Simulation summary

With DFT (PBEsol), we obtain for AuGeSb [P2_13] a polycrystalline longitudinal sound velocity of 3.637 km s⁻¹, a transverse elastic wave velocity in the polycrystal of 1.727 km s⁻¹ and a Debye temperature from elastic constants of 207.1 K.

With MACE-MPA-0 (machine-learned potential), we obtain for Lu2MgZn [Fm-3m] a polycrystalline longitudinal sound velocity of 3.325 km s⁻¹, a transverse elastic wave velocity in the polycrystal of 1.895 km s⁻¹ and a Debye temperature from elastic constants of 219.3 K.

Calculations on Au4PtRh4 [I4/mmm] with DFT (PBEsol) yield a polycrystalline longitudinal sound velocity of 4.286 km s⁻¹, a transverse elastic wave velocity in the polycrystal of 1.982 km s⁻¹ and a Debye temperature from elastic constants of 268.0 K.

With DFT (PBEsol), we obtain for Ag4BaS4Sr [C2/m] a polycrystalline longitudinal sound velocity of 4.002 km s⁻¹, a transverse elastic wave velocity in the polycrystal of 1.979 km s⁻¹ and a Debye temperature from elastic constants of 235.7 K.